DFT results

r2SCAN-D4//ωB97X-D3(BJ) predicts that the gas-phase dissociative ionization e⁻ + IrH(CO)3 → Ir(CO)3⁺ + H + 2 e⁻ (remark: not checked against measurements) has a thermochemical threshold energy at 0 K of 11.20 eV.